Simulation summary

formula, symmetry, observed, theory, remark, result
InO₃Tl, R3̄, -, r2SCAN, -, average Tl Bader charge 1.60 e; average In Bader charge 1.95 e; average O Bader charge -1.19 e
Cu2Ga, Pnma, -, r2SCAN, -, free-carrier plasma frequency 8.27 eV; rms electron group velocity at EF 11.7 ×10⁵ m/s; product of electrical resistivity ρ and carrier mean free path λ 8.58 ×10⁻¹⁶ Ω m²; smallest intraband plasma frequency 8.08 eV; highest plasma frequency ωp in any direction 8.42 eV; ρλ product along the best axis 8.33 ×10⁻¹⁶ Ω m²
Au₃NiY₄, Pmm2, -, r2SCAN, -, Re(ε) at 633 nm -5.9; absorptive part ε2 of the complex permittivity for 633 nm light 15
NiPTa₂, P2₁/m, -, r2SCAN, "metallic, and in good metals electrons carry most of the heat", Pugh ratio (K/G) 1.91; longitudinal sound velocity 5.66 km/s; transverse elastic wave velocity vt 3.15 km/s; mean acoustic wave velocity 3.51 km/s; TD 431 K; minimum lattice thermal conductivity 1.1 W/m-K
BiBr₆KRb₂, P2₁/c, -, r2SCAN shifted to the HSE06 gap+SOC, -, index of refraction at 589 nm along a principal axis tilted 5° from a 1.99; refractive index at 589 nm for light polarized nearly perpendicular to the ab plane 1.99; RI at 589 nm (along b) 2.00
C₂CuTi₄Zn, P6̄m2, -, r2SCAN, -, average atomic basin volume of titanium from Bader analysis 9.9 Å³; average atomic basin volume of copper from Bader analysis 19.7 Å³; average atomic basin volume of zinc from Bader analysis 21.4 Å³; average atomic basin volume of carbon from Bader analysis 12.8 Å³
Ba₃Mn₂O₉Ru, R3m, -, r2SCAN+U, -, VB1–VB2 splitting in the spin channel of the VBM 0.52 eV
S₄TiV₂, C2/m, -, r2SCAN, -, atomic volume 17 Å³ per atom
GeYZn, P6₃/mmc, -, r2SCAN, -, yttrium 4d density of states at the Fermi energy per eV per yttrium atom 0.38; zinc 3d density of states at the Fermi energy per eV per zinc atom 0.008; germanium 4s density of states at the Fermi energy per eV per germanium atom 0.004; germanium 4p density of states at the Fermi energy per eV per germanium atom 0.080
AgInPd₃Sr, P6̄m2, -, r2SCAN, -, magnitude of the In quadrupole coupling constant 314 MHz; In NQR frequency ν_NQR (highest line) 52.3 MHz
O₂Si, C222₁, "O2Si (amorphous): electron mass 0.5 m_e (film, tunnelling effective mass, thermally grown thin oxide, Fowler-Nordheim tunnelling)", r2SCAN, -, a-axis electron effective mass 0.55 mₑ; b-axis electron effective mass 0.56 mₑ; effective mass of electrons along the crystallographic c axis 0.56 mₑ
Co3InSn2, P6/mmm, -, r2SCAN, "metallic, and in good metals electrons carry most of the heat", Pugh ratio (K/G) 1.67; longitudinal sound velocity 4.81 km/s; transverse elastic wave velocity vt 2.77 km/s; mean acoustic wave velocity 3.08 km/s; TD 356 K; minimum lattice thermal conductivity 0.87 W/m-K